Simulation summary

## LaYO3 [P3m1], at 2.5 GPa
DFT (PBEsol) results
lowest zone-center optical phonon frequency (negative if imaginary): 123.5 cm⁻¹
⟨ε∞⟩: 4.728

## t-zirconia, +1.2% uniaxial strain along [001]
rigid-ion Morse (force field) results
remark: doubtful: this method may have relaxed the cell to another structure than the given one
lowest zone-center optical phonon frequency (negative if imaginary): 423.7 cm⁻¹

## YAlTaNbO8 [P2]
MACE-MPA-0 (machine-learned potential) results
lowest zone-center optical phonon frequency (negative if imaginary): 68.00 cm⁻¹

## Sr2CP2Cl2 [#12]
DFT (LDA) results
lowest zone-center optical phonon frequency (negative if imaginary): 42.06 cm⁻¹